Mo$_2$NbTe$_8$W (P-6m2, no. 187)
functional: HSEsol
average DOS within approximately ±0.4 eV of the Fermi level: 0.239 states/eV per atom

S$_3$TeW$_2$ (Cm, no. 8), freestanding sheet, thickness 1 layer
functional: r2SCAN+D3(BJ)-ATM+SOC
remark: doubtful
IP: 5.8 eV